We ran HSE06-D3(BJ)//r²SCAN+rVV10 on the etch step (*Ge)(*GeH)(*Si)Si(OH) + H2O(g) → (*Ge)(*GeH)Si(OH)2 + *SiH (H2O breaking the Si-Si back bond) on H-terminated Si0.5Ge0.5(100)-(2×1) with one H per dimer atom (attack on the 2.36 Å bond of Si, initial distances to O, Si, Ge and Ge of 1.66, 2.36, 2.40 and 2.47 Å respectively, 1.22 nm² slab cell) (remark: its k-points omit Γ, so the gap may be too wide; one random arrangement of the alloy) and found that its computed gap of the thin slab with its surface states (before the step) is 2.02 eV, its highest occupied level of the slab (before the step, relative to vacuum) is -5.13 eV, its lowest unoccupied level of the slab (before the step, relative to vacuum) is -3.11 eV, its computed gap of the thin slab with its surface states (at the transition state) is 1.86 eV and its computed gap of the thin slab with its surface states (with the products adsorbed) is 2.15 eV.